First-principles data

DFT (r2SCAN) run on MgGaAlSnO6 (Pna2_1) finished: rigidity modulus = 82 GPa, tensile modulus = 211 GPa
r²SCAN+U run on GdGaTiO5 (Pbam) finished: rigidity modulus = 87 GPa, tensile modulus = 224 GPa
r²SCAN+rVV10 run on AlSiCN (P3m1) finished: rigidity modulus = 159 GPa, tensile modulus = 385 GPa
DFT (r2SCAN) run on Y3Sb5O12 (I-43m) finished: rigidity modulus = 47 GPa, tensile modulus = 116 GPa
DFT (r2SCAN) run on Zr4MoC5 (R-3m) finished: rigidity modulus = 178 GPa, tensile modulus = 433 GPa
DFT (PBEsol) run on GdNi4Si (Cmmm) finished: rigidity modulus = 75 GPa, tensile modulus = 197 GPa
DFT (r2SCAN) run on KSr2Ni2Ir4Ge2Si2As2 (I4/mmm) finished: rigidity modulus = 46 GPa, tensile modulus = 114 GPa
r²SCAN+rVV10 run on RuO2 (Pnma) finished: rigidity modulus = 55 GPa, tensile modulus = 142 GPa
r²SCAN+rVV10 run on BiFeS3 (Pcca) finished: rigidity modulus = 17 GPa, tensile modulus = 44 GPa
DFT (r2SCAN) run on Bi2MgSe4 (P4122) finished: rigidity modulus = 25 GPa, tensile modulus = 62 GPa
DFT (r2SCAN) run on Bi2MgCdZnI12 (P312) finished: rigidity modulus = 5 GPa, tensile modulus = 13 GPa
DFT (r2SCAN) run on Ni6AuGe (P4/mmm) finished: rigidity modulus = 70 GPa, tensile modulus = 188 GPa
DFT (r2SCAN) run on Ga4Sn3Ta3S20 (P1) finished: rigidity modulus = 12 GPa, tensile modulus = 30 GPa
DFT (r2SCAN) run on ordered HfGe0.5Si0.5O4 (I-4m2) finished: rigidity modulus = 104 GPa, tensile modulus = 270 GPa
DFT (r2SCAN) run on ordered Sn1.5Si0.5O6P (P1) finished: rigidity modulus = 48 GPa, tensile modulus = 111 GPa
DFT (r2SCAN) run on Ho2Ge2O7 (Fd-3m) finished: rigidity modulus = 128 GPa, tensile modulus = 323 GPa